Within hybrid DFT (HSE06), ZnVO3 in Cmcm (remark: doubtful) is found to have a me* of 1.72 m_0.
ordered Mg0.5Zn0.25Cd0.25S in Cm was studied in hybrid DFT (HSE06), where its me* equals 0.23 m_0.
ordered PbS0.25Se0.5Te0.25 in R3m was studied in DFT (r2SCAN) (remark: doubtful), where its me* equals 0.16 m_0.
Within r²SCAN+rVV10, Mo4SeS2Te5 in Cm (remark: doubtful) is found to have a me* of 0.72 m_0.
Within MS2, K2NaNbSe4 in I-42m is found to have a me* of 0.88 m_0.
Within HISS, ordered Sr0.75Ca0.25S in P4/mmm (remark: doubtful) is found to have a me* of 0.40 m_0.
Sc2In2Ga3N7 in Cm was studied in DFT (r2SCAN), where its me* equals 0.19 m_0.
Within vdW-DF-C09, TlInCl6 in C2 is found to have a me* of 0.67 m_0.
K2SBrCl5 in I4mm was studied in WC, where its me* equals 0.45 m_0.
Cu4CaCdSi2Te8 in Amm2 was studied in GAM, where its me* equals 0.10 m_0.
Bi3SbS2Se2Te2 in Pm was studied in r²SCAN+D3(BJ), where its me* equals 0.17 m_0.
A free-standing 2D crystal of InSbS in Cm (1 monolayer) was studied in HSE06+D3, where its me* equals 0.65 m_0.
Within DFT (r2SCAN), ZnInGaSe2Te2 in C2 (remark: doubtful: the result may have an error that comes from the set-up or the analysis) is found to have a me* of 0.18 m_0.
Within WC, Al2GeO5 in Cmcm is found to have a me* of 0.44 m_0.
Within DFT (LDA), Sc2Se3 in P-3m1 is found to have a me* of 0.64 m_0.
Within rMS-RPBEl, LaTlSSe in R3m is found to have a me* of 0.89 m_0.
Within SCAN, Ca8BiAs3O2 in Amm2 is found to have a me* of 0.28 m_0.
BeZnCuGaS4 in I-4 was studied in DFT (LDA), where its me* equals 0.21 m_0.
Within DFT (PBEsol), YAgSn2S4 in P2/m (remark: doubtful) is found to have a me* of 0.33 m_0.
InAl4BP6 in Cm was studied in DFT (r2SCAN), where its me* equals 0.28 m_0.
HfGe2SiO8 in Immm was studied in LAK, where its me* equals 0.34 m_0.
GaSBr in Pmn21 was studied in rVV10, where its me* equals 0.28 m_0.
A free-standing 2D crystal of CaPb2O2Cl2 in C2/m (1 monolayer) was studied in vdW-DF2, where its me* equals 0.47 m_0.
BaAgSbSe3 in P21/m was studied in MS1, where its me* equals 0.30 m_0.